DFT (r2SCAN) gives Ca2Pd2Ag (Immm) an electron-phonon interaction constant lambda of 0.146 and a mean free path of electrons at 300 K of 24.96 nm. DFT-PBEsol predicts that Zr2O (Pnnm) has an electron-phonon interaction constant lambda of 0.342 and a mean free path of electrons at 300 K of 5.667 nm.